DFT results

Compound, Symmetry, Theory, Remark, Result
Mg1 O5 Si1 V1, "P1, #1", r²SCAN+U and HSE06, signs depend on the cell's orientation, piezoelectric constant e21 0.05 C/m2; piezoelectric constant e22 0.27 C/m2; piezoelectric constant e23 -0.28 C/m2; piezoelectric constant e24 0.11 C/m2; piezoelectric constant e25 0.17 C/m2; piezoelectric constant e26 0.42 C/m2
VWSe2S2, P-6m2, r²SCAN+U+rVV10 and HSE06, signs depend on the cell's orientation, piezoelectric constant e22 -0.16 C/m2
La2Mo2O9, P1, r²SCAN, signs depend on the cell's orientation, piezoelectric constant e21 0.27 C/m2; piezoelectric constant e22 0.56 C/m2; piezoelectric constant e23 0.10 C/m2; piezoelectric constant e24 -0.10 C/m2; piezoelectric constant e25 0.10 C/m2; piezoelectric constant e26 0.22 C/m2
BaGa2SiSe6, P1, r²SCAN+rVV10 and r²SCAN, signs depend on the cell's orientation, piezoelectric constant e11 0.04 C/m2; piezoelectric constant e12 0.02 C/m2; piezoelectric constant e13 0.01 C/m2; piezoelectric constant e14 -0.10 C/m2; piezoelectric constant e15 -0.24 C/m2; piezoelectric constant e16 -0.03 C/m2
Mg1 Te2 Zn1, "P-4m2, #115", r²SCAN+rVV10 and r²SCAN, signs depend on the cell's orientation, piezoelectric constant e15 -0.06 C/m2; piezoelectric constant e31 -0.04 C/m2
GaSi3C3N, Pm, r²SCAN, signs depend on the cell's orientation, piezoelectric constant e11 0.46 C/m2; piezoelectric constant e12 -0.16 C/m2; piezoelectric constant e13 -0.19 C/m2; piezoelectric constant e15 -0.04 C/m2; piezoelectric constant e24 0.05 C/m2; piezoelectric constant e26 -0.05 C/m2
thallium(I) arsenate, "P63, #173", r²SCAN, signs depend on the cell's orientation, piezoelectric constant e14 -0.02 C/m2; piezoelectric constant e15 0.00 C/m2; piezoelectric constant e31 -0.12 C/m2; piezoelectric constant e33 -0.56 C/m2
betaII-lithium manganese silicate, -, r²SCAN+U and HSE06, signs depend on the cell's orientation, piezoelectric constant e15 -0.28 C/m2; piezoelectric constant e24 -0.32 C/m2; piezoelectric constant e31 -0.52 C/m2; piezoelectric constant e32 -0.42 C/m2; piezoelectric constant e33 0.95 C/m2
Ca1 Ni1 O6 Sr1 W1, "Pc, #7", r²SCAN+U and HSE06, signs depend on the cell's orientation, piezoelectric constant e31 0.08 C/m2; piezoelectric constant e32 -0.18 C/m2; piezoelectric constant e33 0.03 C/m2; piezoelectric constant e35 -0.08 C/m2
Al1 Ga1 Mg1 Se1 Te3, "P1, #1", r²SCAN+rVV10 and r²SCAN, signs depend on the cell's orientation, piezoelectric constant e31 0.00 C/m2; piezoelectric constant e32 0.03 C/m2; piezoelectric constant e33 0.00 C/m2; piezoelectric constant e34 -0.03 C/m2; piezoelectric constant e35 -0.01 C/m2; piezoelectric constant e36 0.13 C/m2
Ag2 Ba1 S4 Sn1, "I222, #23", r²SCAN, signs depend on the cell's orientation, piezoelectric constant e14 0.03 C/m2; piezoelectric constant e25 -0.11 C/m2; piezoelectric constant e36 -0.03 C/m2
BeS, P63mc, r²SCAN, signs depend on the cell's orientation, piezoelectric constant e15 0.13 C/m2; piezoelectric constant e31 0.13 C/m2; piezoelectric constant e33 -0.28 C/m2
calcium formate, "P43212, #96", r²SCAN+rVV10 and r²SCAN, signs depend on the cell's orientation, piezoelectric constant e14 -0.03 C/m2
Al1 Cd1 Cu1 S3, "Cm, #8", r²SCAN, signs depend on the cell's orientation, piezoelectric constant e11 0.38 C/m2; piezoelectric constant e12 -0.14 C/m2; piezoelectric constant e13 -0.15 C/m2; piezoelectric constant e15 -0.08 C/m2; piezoelectric constant e24 0.18 C/m2; piezoelectric constant e26 -0.15 C/m2
SrMg2Al2N4, Cm, r²SCAN, signs depend on the cell's orientation, piezoelectric constant e31 -0.54 C/m2; piezoelectric constant e32 -0.04 C/m2; piezoelectric constant e33 0.54 C/m2; piezoelectric constant e35 -0.17 C/m2
MgTi2O5, P21, r²SCAN, signs depend on the cell's orientation, piezoelectric constant e14 0.08 C/m2; piezoelectric constant e16 -0.21 C/m2; piezoelectric constant e21 0.07 C/m2; piezoelectric constant e22 -0.25 C/m2; piezoelectric constant e23 -0.14 C/m2; piezoelectric constant e25 -0.10 C/m2
half-Heusler HfCoBi, -, r²SCAN, signs depend on the cell's orientation, piezoelectric constant e14 -0.65 C/m2
In2 S2 Se2 Zn1, "C2, #5", r²SCAN+rVV10 and r²SCAN, signs depend on the cell's orientation, piezoelectric constant e34 0.18 C/m2; piezoelectric constant e36 -0.07 C/m2
gamma-ZrP (Zr(H2PO4)(PO4)·2H2O), -, r²SCAN+rVV10 and r²SCAN, signs depend on the cell's orientation, piezoelectric constant e14 0.00 C/m2; piezoelectric constant e16 0.02 C/m2; piezoelectric constant e21 0.24 C/m2; piezoelectric constant e22 -0.05 C/m2; piezoelectric constant e23 0.08 C/m2; piezoelectric constant e25 0.21 C/m2
Cd1 Hg2 S3, "Cmc21, #36", r²SCAN+rVV10 and r²SCAN, signs depend on the cell's orientation, piezoelectric constant e15 0.32 C/m2; piezoelectric constant e24 0.31 C/m2; piezoelectric constant e31 0.42 C/m2; piezoelectric constant e32 0.43 C/m2; piezoelectric constant e33 -0.67 C/m2
KTbP4O12, P21, r²SCAN, signs depend on the cell's orientation, piezoelectric constant e14 -0.12 C/m2; piezoelectric constant e16 0.05 C/m2; piezoelectric constant e21 -0.11 C/m2; piezoelectric constant e22 -0.34 C/m2; piezoelectric constant e23 0.11 C/m2; piezoelectric constant e25 -0.21 C/m2
Ga7 In1 N8, "Cm, #8", r²SCAN, signs depend on the cell's orientation, piezoelectric constant e31 0.00 C/m2; piezoelectric constant e32 0.16 C/m2; piezoelectric constant e33 -0.14 C/m2; piezoelectric constant e35 -0.31 C/m2
KSmP2S6, P21, r²SCAN, signs depend on the cell's orientation, piezoelectric constant e34 0.10 C/m2; piezoelectric constant e36 0.01 C/m2
In2S3, Cc, r²SCAN+rVV10 and r²SCAN, signs depend on the cell's orientation, piezoelectric constant e11 -0.26 C/m2; piezoelectric constant e12 0.28 C/m2; piezoelectric constant e13 0.02 C/m2; piezoelectric constant e15 -0.21 C/m2; piezoelectric constant e24 -0.10 C/m2; piezoelectric constant e26 0.24 C/m2
potassium pentasulfide, "P212121, #19", r²SCAN+rVV10 and r²SCAN, signs depend on the cell's orientation, piezoelectric constant e14 0.06 C/m2; piezoelectric constant e25 -0.07 C/m2; piezoelectric constant e36 -0.01 C/m2
lanthanum formate, "R3m, #160", r²SCAN, signs depend on the cell's orientation, piezoelectric constant e15 -0.17 C/m2; piezoelectric constant e22 0.20 C/m2; piezoelectric constant e31 -0.07 C/m2; piezoelectric constant e33 -0.34 C/m2
Ba2CaSi4B2O14, I-42m, r²SCAN, signs depend on the cell's orientation, piezoelectric constant e14 -0.20 C/m2; piezoelectric constant e36 -0.20 C/m2
ScCrV2O6, P1, r²SCAN+U and HSE06, signs depend on the cell's orientation, piezoelectric constant e31 -0.08 C/m2; piezoelectric constant e32 -0.07 C/m2; piezoelectric constant e33 -0.36 C/m2; piezoelectric constant e34 -0.03 C/m2; piezoelectric constant e35 -0.17 C/m2; piezoelectric constant e36 0.03 C/m2
Bi1 Mg1 O3, "R3, #146", r²SCAN, signs depend on the cell's orientation, piezoelectric constant e11 0.06 C/m2; piezoelectric constant e14 0.02 C/m2; piezoelectric constant e15 -0.26 C/m2; piezoelectric constant e22 0.21 C/m2; piezoelectric constant e31 -0.76 C/m2; piezoelectric constant e33 -0.55 C/m2
LaSnF7, P21, r²SCAN, signs depend on the cell's orientation, piezoelectric constant e34 0.00 C/m2; piezoelectric constant e36 -0.07 C/m2
27R-silicon carbide, -, r²SCAN, signs depend on the cell's orientation, piezoelectric constant e15 0.02 C/m2; piezoelectric constant e22 -0.01 C/m2; piezoelectric constant e31 -0.03 C/m2; piezoelectric constant e33 0.09 C/m2
Ge2Ta2O8(SO4), Cc, r²SCAN, signs depend on the cell's orientation, piezoelectric constant e11 0.36 C/m2; piezoelectric constant e12 0.06 C/m2; piezoelectric constant e13 -0.03 C/m2; piezoelectric constant e15 -0.02 C/m2; piezoelectric constant e24 0.24 C/m2; piezoelectric constant e26 0.14 C/m2